First-principles data

compound	symmetry	case	method	remark	distance from the Cu atom to its nearest neighbour, Ga (charge -1) [Å]
zinc-blende GaSb	F-43m	interstitial Cu	HSE06 hybrid DFT	the guest may have taken a host atom's site	2.43